Calculated properties

A Ga atom (bonded to 4 O; 3.56 Å from the defect) at interstitial H (charge -1; as H on metal; nearest metals Zn at 1.6 Å, Zn at 1.7 Å, Ga at 2.7 Å, Zn at 3.1 Å and In at 3.1 Å) in low-density a-InGaZnO4 model with ρ = 5.24 g·cm⁻³ was studied in r²SCAN (remark: not checked against measurements; a learned potential made the glass; usually not the lowest form at this charge; without the cell's charged background, about 0.2 eV higher per unit of positive charge; with the core hole its sign may differ), where its initial-state Ga 1s core-level binding energy shift relative to the Ga average in the defect-free film equals -0.12 eV and its defect-induced initial-state shift in the Ga 1s binding energy of the same atom equals -0.12 eV.